Simulation summary

MnCl2(10-14), reaction Mn* + 2 Cl* → Mn vacancy + MnCl2(g) at a top Mn atom (originally bonded to 5 Cl), 1.58 nm² cell | RPBE//r²SCAN+rVV10 (remark: not checked against measurements) | desorption energy of the etching product: 1.07 eV
SiO2 (amorphous, 4.1 surface F per nm²), aniline adsorbed, 1.45 nm² periodic slab, gas held at 10 Pa | transition-state theory on HSE06-D3(BJ)//r²SCAN+rVV10 (remark: not checked against measurements; one patch of a glass that a learned potential made; the slab has a lower form) | log10 θeq of the intact molecule at 250 °C, neglecting reactions: -6.1
vacant O site at the 180° domain wall lying in the (100) plane of the polar o-phase (Pca2₁) of HfO2, no sign change of the tetragonal X2⁻ mode, polar layers in register, net charge 0, defect at fractional position (0.25, 0.75, 0.25) of the nonpolar parent, O site with CN = 3, wall area 51 Å² per defect, wall migration by the shift-inside path (O stays in its cation tetrahedron) | PBEsol on r²SCAN+rVV10 geometries (remark: not checked against measurements; the fixed cell favours places midway through a step; depends on the cell's width) | easier-direction activation barrier for a domain-wall step across the defect: 0.089 eV | activation energy of the single wall step that crosses the defect, taken in the harder direction: 0.105 eV | overall activation energy for the domain wall to cross the defect, easier direction: 0.404 eV | overall barrier to wall passage through the defect, higher-barrier direction: 0.426 eV
gaseous GeS, name: germanium monosulfide | PBE0-D3(BJ)//ωB97X-D3(BJ) | IP_vert: 10.17 eV
reaction 11 Al(C2H5)3(g) + RuF5(g) → RuAl6(s) + 5 Al(C2H5)2F(g) + 23/2 C2H4(g) + 23/2 C2H6(g) | rev-vdW-DF2 (remark: this method missed its lab check, putting depositions too far uphill) | ΔEel for the reaction: -12.23 eV | free energy change of the reaction at 200 °C, 1 bar of each gas: -22.22 eV | free energy change of the reaction at 300 °C, 1 bar of each gas: -24.20 eV | free energy change of the reaction at 400 °C, 1 bar of each gas: -26.10 eV
5-layer stack of WS2 in AbA BcB CbC BcB CaC stacking, stacking listed bottom to top, anions in uppercase | optB86b-vdW (remark: not checked against measurements) | valence band edge Ev relative to the vacuum above the top surface: -5.394 eV | vacuum-aligned CBM (top-side vacuum reference): -4.297 eV
zinc-blende InP (space group F-43m), vacancy of In next to a vacancy of P, charge -1, spin 1/2, about C3v symmetry, nucleus: P with 3 In at 2.51 to 2.53 Å, 4.83 Å from the atom with the most spin, mean of 3 alike | HSE06 (remark: this charge is never the stable one) | atomic spin population (Voronoi partitioning): 0.005 electrons
Mo(110) (clean surface), reaction [C5H4N]* + Ru(EtCp)2 → EtCp* + [C5H4N]Ru(EtCp)* (Ru(EtCp)2 = bis(ethylcyclopentadienyl)ruthenium) at a full inhibitor layer of pyridine (bound by pyridine → C5H4N* + ½ H2; 4.6 per nm²), 1.54 nm² periodic slab, gas held at 10 Pa | transition-state theory on rev-vdW-DF2//r²SCAN+rVV10 (remark: not checked against measurements; from a constrained structure, not a true saddle; the final products' energy is unknown; with estimated vibrations) | log10 of the net turnover frequency in s⁻¹ at 150 °C, neglecting competing reactions: -64.6 | log10 of the net turnover frequency in s⁻¹ at 250 °C, neglecting competing reactions: -52.6 | log10 of the net turnover frequency in s⁻¹ at 350 °C, neglecting competing reactions: -44.3
GaAs (space group No. 216), titanium at a substitutional gallium site at the extrinsic stacking fault on the (111) plane, q = +1, with respect to the same defect in the bulk on the polar fault's low-energy side | HSE06 on r²SCAN geometries (VASP) (remark: not checked against measurements; uncertain by about 0.005 eV from the potential step across the fault) | site energy at 1.2 Å from the fault center toward the anion face (cubic stacking): -0.046 eV | segregation energy in a hexagonally stacked layer 2.0 Å from the fault centre towards the cation face: -0.058 eV | relative energy of the site in a hexagonally stacked layer 4.5 Å from the fault centre towards the anion-terminated face: -0.064 eV
CoAl (space group No. 221), cobalt atoms randomly occupying aluminum lattice sites, 11.8 per 100 lattice sites, i.e. 24% of the Al sublattice, ferromagnetic initialization | LDA on PBEsol geometries | g(EF), electronic density of states per atom at the Fermi level: 0.99 states/(eV atom)
amorphous InGaZnO_x (In/Ga/Zn molar ratio 4/1/1), In atom (bonded to 5 O; 3.27 Å from the defect) at an O vacancy holding two H (charge 0; as two H on metals; the missing O was bonded to 4 In; nearest metals In at 2.2 Å, In at 2.2 Å, In at 2.2 Å, In at 2.3 Å and In at 3.7 Å) | r2SCAN (remark: such values missed their lab check, which had only other elements; a learned potential made the glass; includes a lasting rearrangement of the glass) | C_Q (e²qQ/h) of ¹¹⁵In: 223 MHz | EFG asymmetry parameter η: 0.31
reaction SiC* → C* + Si* on Si-terminated C54-TiSi2(111) | RPBE//rev-vdW-DF2 | reaction barrier measured from the adsorbed reactant: 1.26 eV
gaseous Hf(SiI(OSiH3)2)I3 | ωB97X-D3(BJ) | μ_tot: 3.28 D
O vacancy near the interface of amorphous Al2O3 on the (001) surface of bixbyite In2O3, 2.4 Å into the bixbyite In2O3 from interface 1, total charge 0, reaction: the O vacancy + H2 → 2 H on its cations | r²SCAN+rVV10 (remark: one path at one site in one model; not checked against measurements) | IS energy referenced to the separated reactants, neutral site and gas-phase H2: 1.35 eV | transition-state energy relative to the isolated neutral site and gas-phase H2: 1.75 eV
free pair of neutral vanadium and arsenic atoms, lowest-energy state found, with respect to the isolated atoms | scalar-relativistic Hartree-Fock (remark: not checked against measurements) | potential energy of interaction with the atoms 2 Å apart: 1.639 eV
amorphous In-Zn oxide (In:Zn = 1:1), metal with the most spin at interstitial H (charge 0; with a neutral H atom or a hole on O) | HSE06 on r²SCAN geometries (remark: a learned potential made the glass; the isotropic part lacks core polarization; such forms are almost never the stable ones; most sites ionize in HSE06) | isotropic ⁶⁷Zn hyperfine coupling (mean over 10 sites where that is Zn): -46.0 MHz | isotropic ⁶⁷Zn hyperfine coupling (lowest of 10 sites where that is Zn): -72.0 MHz | isotropic ⁶⁷Zn hyperfine coupling (highest of 10 sites where that is Zn): -28.0 MHz | scatter (1σ) of the isotropic ⁶⁷Zn hyperfine coupling (over 10 sites where that is Zn): 16 MHz